First-principles data

- AsAlNSb (space group P3m1, no. 156): PET-OMat-S (machine-learned potential) min. optical phonon freq. at Γ (imag. as negative) -186.9 cm-1